Calculated properties

[B2GP-PLYP-D3(BJ)//ωB97X-D3(BJ)] Br-loss channel forming IrCl3⁻ in DEA to gaseous IrCl3Br (remark: not checked against measurements; includes a large, rough spin-orbit shift; a ground state's spin is unsure): thermochemical threshold E_th(0 K) = -1.53 eV
[r2SCAN-D4//ωB97X-D3(BJ)] gas-phase dissociative ionization e⁻ + GeH(OMe)2 → Ge(OMe)2 + H⁺ + 2 e⁻ (remark: not checked against measurements): thermochemical threshold E_th(0 K) = 14.82 eV
[B2GP-PLYP-D3(BJ)//ωB97X-D3(BJ)] gas-phase dissociative electron attachment e⁻ + MoCl4(NMe2) → MoCl3(NMe2)⁻ + Cl (remark: not checked against measurements; spin-contaminated): thermochemical threshold E_th(0 K) = 0.28 eV
[CCSD(T)//ωB97X-D3(BJ)] GaBr⁺ formation from gas-phase GaFBr (e⁻ + GaFBr → GaBr⁺ + F + 2e⁻) (remark: not checked against measurements): thermochemical threshold E_th(0 K) = 12.76 eV
[ωB97M-V//ωB97X-D3(BJ)] electron-induced dipolar dissociation of gaseous CH2FO into F⁻ and HCHO⁺, parent molecule: fluoromethoxy radical (remark: not checked against measurements): thermochemical threshold E_th(0 K) = 9.32 eV
[B2GP-PLYP-D3(BJ)//ωB97X-D3(BJ)] electron-induced dipolar dissociation of gaseous NiHBr into Br⁻ and NiH⁺ (remark: not checked against measurements): thermochemical threshold E_th(0 K) = 8.13 eV
[CCSD(T)//ωB97X-D3(BJ)] gas-phase EI fragmentation pathway C2HF5 + e⁻ → CHF2CF2 + F⁺ + 2e⁻, parent molecule: pentafluoroethane: thermochemical threshold E_th(0 K) = 22.72 eV
[B2GP-PLYP-D3(BJ)//ωB97X-D3(BJ)] F-loss channel forming IrFCl⁻ in DEA to gaseous IrF2Cl (remark: not checked against measurements): thermochemical threshold E_th(0 K) = 0.43 eV
[PBE0-D3(BJ)//ωB97X-D3(BJ)] the gas-phase ion-pair formation e⁻ + InH2(OSiMe3) → InH(OSiMe3)⁺ + H⁻ + e⁻ (remark: not checked against measurements): thermochemical threshold E_th(0 K) = 8.94 eV
[B2GP-PLYP-D3(BJ)//ωB97X-D3(BJ)] neutral loss of FCO on electron ionization of gaseous C2F5COF (products: C2F5⁺ + FCO + 2 e⁻), parent molecule: pentafluoropropionyl fluoride (remark: this method's mean absolute error is over its lab check's limit): thermochemical threshold E_th(0 K) = 12.87 eV
[ωB97M-V//ωB97X-D3(BJ)] F-loss channel forming CF3CF2CF2CF2CF2⁻ in DEA to gaseous C5F12, parent molecule: perfluoropentane (remark: not checked against measurements): thermochemical threshold E_th(0 K) = 3.14 eV
[B2GP-PLYP-D3(BJ)//ωB97X-D3(BJ)] the gas-phase dissociative ionization e⁻ + SeH(OiPr) → Se(OiPr) + H⁺ + 2 e⁻ (remark: not checked against measurements): thermochemical threshold E_th(0 K) = 16.39 eV